DFT results

CaMg(BO<sub>3</sub>)F [Pnma, orthorhombic] by diffusion Monte Carlo on cohesion (with LDA's fixed nodes, against r²SCAN) -> diffusion Monte Carlo correction to the cohesive energy -0.12 eV atom⁻¹